DFT results

compound; space group; case; method; result
Pt2ZnAg; P4/mmm, No. 123; -; MACE-MPA-0 (machine-learned potential); lowest zone-center optical phonon frequency (negative if imaginary) 87.42 1/cm
BaBiS2F; P4/nmm; on the lattice of SrBiS2F; PBE+D3(BJ); "average distance from each atom to its closest neighbor 2.586 angstrom; mean Ba-site bond distance (CN = 4) 2.583 angstrom"